Computed values

H interstitial in amorphous InGaZnO$_4$, 4 sites averaged, local shell In1Zn1 / hybrid DFT (HSE06) (remark: a learned potential made the glass; not checked against measurements; in r2SCAN it would probably ionise first at some sites; a larger cell would probably lower r2SCAN's barrier at most sites) / lowest activation energy for one-step transfer of H from metal to oxygen forming OH, charge -1: 1.38 eV